First-principles data

Task: estimate the r2SCAN result for fcc Al(111) dosed at random with Cl to 3.6 atoms/nm² and then annealed (averaged over 2 configurations, surface cell area 111 Å²).
Answer: average Al–Cl bond length between deposited atoms and the substrate 2.20 Å

Q: What does PBE0-D3(BJ)//ωB97X-D3(BJ) give for the gas-phase electron-impact dissociative ionization e + Si2F6 → SiF3SiF2⁺ + F + 2e (parent molecule: hexafluorodisilane) (remark: not checked against measurements)?
A: The thermochemical threshold at 0 K is 14.92 eV.